First-principles data

crystal; symmetry; case; functional; remark; result
β-ZrF4 (-111) surface; -; reaction Zr* + F* + Hhfac(g) → Zr(hfac)* + HF(g) at a top Zr atom (originally bonded to 6 F), in-plane supercell area: 1.80 nm2; r2SCAN+rVV10; not checked against measurements; ΔE_rxn for the ligand-uptake step -0.15 eV
ScAl3; Pm-3m, #221; bound B–vacancy pair, with the vacancy on the Al site,; r2SCAN+rVV10 on rescaled r2SCAN geometries; not checked against measurements; "log₁₀ c_v for 50% B trapping at 100 °C (c_v in vacancies per host atom) -13.6; log₁₀ c_v for 50% B trapping at 400 °C (c_v in vacancies per host atom) -8.2; log₁₀ c_v for 50% B trapping at 800 °C (c_v in vacancies per host atom) -5.7"
hydrogenated amorphous silicon carbonitride (SiCN:H) with 39% H (modelled as Si36N22C28H54); -; reaction Si-CH3 + H2S → Si-SH + CH4 of one molecule with one Si-CH3 bond, at one 1.86 Å bond picked as typical, with the attacked Si bonded to 2 N and 2 C, and the leaving C to 3 H and 1 Si at angles of 110°, 111° and 112° to the bond; rev-vdW-DF2 on r2SCAN+rVV10 geometries; "the same calculation in r2SCAN+rVV10 missed its lab check on reaction energies; the glass is a bond-switching model"; final-state energy relative to the free reactant molecule and pristine glass (by-product in the gas phase, negative if exoergic) -0.81 eV
alpha-Si3N4; P31c; Hf on Si's site, on the 6c site with 4 N neighbours at a mean 1.74 Å, with the pure elements as reservoirs; rev-vdW-DF2 with HSE06 band edges; "not converged with the cell's size; not checked against measurements"; "defect formation energy with E_F halfway between the VBM and CBM 0.55 eV; preferred defect charge q with the electron chemical potential at mid-gap 0.00 e"
amorphous InGaZnO4 with a low mass density of 4.75 g cm⁻³; -; "In atom (bonded to 5 O and 1 H; to 6 O without the defect; 2.34 Å from the defect) at an O vacancy holding one H (charge +1; as H on metal; the missing O was bonded to 1 In, 2 Ga and 1 Zn; nearest metals Ga at 1.9 Å, Ga at 2.2 Å, In at 2.3 Å, Zn at 2.5 Å and Ga at 3.0 Å)"; HSE06 on r2SCAN geometries; "such values missed their lab check, which had only other elements; a learned potential made the glass; the sign means little, as η is near 1"; ¹¹⁵In NMR quadrupolar coupling parameter C_Q 210 MHz
the aqueous cleavage of the Si-O bond of Si(OSi(OH)3)2F-OSi(OH)3 (a cluster model of SiO2) by water; -; 3 further explicit waters, in pure water, associative path; PBE0-D3(BJ)/SMD//B3LYP-D4; this method missed its lab check; "Gibbs free energy barrier at 25 °C (largest rise from the reactants or any preceding minimum) 70.8 kJ mol⁻¹; log10 of the reaction rate per bond in 1/s from the Eyring equation for pure water at 25 °C 0.4"
pair of neutral Br and Rh atoms in vacuum; -; lowest electronic state found, head-on collision, vs. center-of-mass energy; scalar-relativistic r2SCAN; not checked against measurements; "classical turning point at 1000 eV 0.643 Å; classical turning point at 3000 eV 0.4625 Å"
gallium substituting for aluminum near the interface of amorphous Al2O3 on amorphous InGaZnO4; -; interface 1, depth 1.8 Å into a-Al2O3, 4 oxygen neighbors; TASK; "one site in one model; shallow levels aren't counted"; charge state stable throughout the band gap of amorphous InGaZnO4 0.00 e
P42/nmc tetragonal Hf0.5Zr0.5O2 containing 6.25% germanium on the metal sites; -; coherent with the (111) plane of the polar phase at +1% biaxial strain, in its own most stable orientation, one SQS supercell (Hf15Zr15Ge2O64); r2SCAN; "not checked against measurements; the tetragonal cell is distorted, and is tetragonal only on average"; orientationally averaged ε_∞ 4.81
polar orthorhombic HfO2 (space group Pca2_1) with 6.25% of the cations replaced by Ba and 6.25% by Mo; -; fully relaxed, one Hf28Ba2Mo2O64 special quasirandom structure (SQS), single-domain, x_1 along the long axis and x_3 along P, with P referenced to fluorite; r2SCAN; not checked against measurements; clamped-film piezoelectric coefficient d33,f along c -8.10 pm/V
gas-phase bond fission of Hf(SiH3)Cl3 yielding Hf(SiH3)Cl2 + Cl; -; -; PBE0-D3(BJ)//ωB97X-D3(BJ); not checked against measurements; BDE at 0 K 5.39 eV
aqueous conversion of [WO2(C2H4O2)2(OH)2] (distorted octahedral, singlet, ligand bound by 2 carboxyl O, protonated at carboxyl O ×2) to [WO2(C2H3O2)(C2H4O2)(OH)] (octahedral, singlet, ligand bound by 3 carboxyl O, protonated at carboxyl O); -; "balanced by liquid water; ligand, in any protonation state: acetate"; ωB97M-V/SMD//B3LYP-D4 with no outer waters; not checked against measurements; ΔG°(25 °C) 2.8 kJ mol⁻¹